Computed values

| compound | system | method | remark | result |
|---|---|---|---|---|
| amorphous Ga-Zn oxide (Ga:Zn = 1:5) | O atom (bonded to 2 Ga and 1 Zn; 2.98 Å from the defect) at an O vacancy holding one H (charge +1; as H on metal; the missing O was bonded to 1 Ga and 3 Zn; nearest metals Ga at 1.8 Å, Zn at 2.0 Å, Zn at 2.5 Å, Zn at 2.7 Å and Ga at 3.2 Å) | LAK on r2SCAN geometries | such values missed their lab check; a learned potential made the glass | ¹⁷O quadrupolar coupling constant C_Q 4.54 MHz |
| amorphous 10:1:1 indium-gallium-zinc oxide | In atom (with a share of the trapped electrons; neighbours O at 2.00, 2.17, 2.30 and 2.65 Å; nearest metal In at 2.88 Å; 4.3 Å from the defect) at interstitial H (charge -1; as a hydroxyl; nearest metals In at 2.7 Å, In at 2.8 Å, In at 2.8 Å, In at 3.0 Å and In at 3.0 Å) | LAK on r2SCAN geometries | such values missed their lab check, which had only other elements; a learned potential made the glass; metals trap two of the electrons, and in HSE06 such forms are almost never as stable as charge +1; includes a lasting rearrangement of the glass; the sign means little, as η is near 1 | ¹¹⁵In quadrupolar coupling constant C_Q -339 MHz; electric field gradient asymmetry parameter 0.91 |
| indium zinc oxide (amorphous, 2 In per 1 Zn) | O atom (of a hydroxyl; neighbours In at 2.11 Å (which has 5 O), In at 2.28 Å (6 O); H at 0.994 Å; 0.99 Å from the defect) at interstitial H (charge +1; as a hydroxyl; nearest metals Zn at 2.5 Å, In at 2.6 Å, In at 2.6 Å, Zn at 2.7 Å and In at 2.8 Å), broadening of 1 eV, energy axis shifted so the ZnO peak matches experiment | r2SCAN with half a core hole | not checked against measurements; a learned potential made the glass | O K-edge absorption cross section at the 1st of 2 peaks 0.66 Mb; σ_abs at O K-edge peak 2 of 2 1.81 Mb |
| indium gallium oxide (amorphous, 3 In per 1 Ga) | O atom (neighbours Ga at 1.94 Å (which has 5 O), In at 2.17 Å (6 O), In at 2.26 Å (5 O), In at 2.26 Å (5 O)), melt-quench model no. 8, without defects, 1 eV smearing, energy calibration from the experimental ZnO peak position | r2SCAN with half a core hole | such values missed their lab check; a learned potential made the glass | X-ray absorption onset E_onset at the O K edge (0.25 Mb criterion) 531.49 eV; O K-edge XAS centroid (528–548 eV) 538.76 eV; position of the 1st of 4 absorption peaks at the O K edge 533.7 eV; position of the 2nd of 4 oxygen K-edge absorption peaks 537.3 eV; O K-edge absorption peak energy (3rd of 4 peaks) 540.2 eV; photon energy of the 4th of 4 absorption maxima at the oxygen K edge 546.3 eV |